Computed values

r2SCAN meta-GGA gives the 12 non-hydroxyl O atoms (those within 4 Å of the defect) at interstitial H (charge +1; as a hydroxyl; nearest metals Ga at 2.4 Å, Ga at 2.5 Å, In at 2.5 Å, In at 2.6 Å and Zn at 3.3 Å) in amorphous form of InGaZnO$_4$ (remark: not checked against measurements; a learned potential made the glass; without the cell's charged background, about 0.2 eV higher per unit of positive charge) a mean initial-state chemical shift in O 1s binding energy with respect to the same sites in the defect-free host of 0.15 eV.